SiO2/GaN (polar faces), Ga atom (bonded to 1 H at 1.54 Å and 3 N at 1.96 to 2.01 Å; bonded to the added H; 0.6 Å into the GaN from the interface at the Ga face (0001) of GaN) at an O vacancy with added H (charge -1; 0.9 Å into the amorphous SiO2 from the interface at the Ga face (0001) of GaN) in a stack; HSE06 ΔSCF (remark: atoms' shifts narrowly missed their lab check; one small model of the interface; atoms move off their sites); Ga 2p binding energy shift referenced to the average in the interior of defect-free GaN: -0.92 eV
amorphous Ga2O3 (a-Ga2O3), metal with a share of the trapped electrons at an O vacancy (charge 0); HSE06 ΔSCF on r²SCAN geometries (remark: not checked against measurements; a learned potential made the glass; some sites include a lasting rearrangement of the glass); Ga 2p ⟨ΔEb⟩ over 62 Ga sites (zero at the mean Ga binding energy of the film without defects): -0.38 eV; minimum Ga 2p core-level binding-energy shift over 62 Ga sites (relative to the Ga mean in the defect-free film): -1.01 eV; maximum ΔEB(Ga 2p) over 62 Ga-occupied sites, referenced to the mean for Ga in the defect-free film: 0.23 eV; 1σ scatter in ΔEB(Ga 2p) over 62 sites where the atom is Ga: 0.32 eV; mean Ga 2p binding energy of the 41 sites bound to 3 O minus that of all Ga atoms in the defect-free film: -0.34 eV; mean Ga 2p binding energy of the 19 sites bound to 4 O minus that of all Ga atoms in the defect-free film: -0.46 eV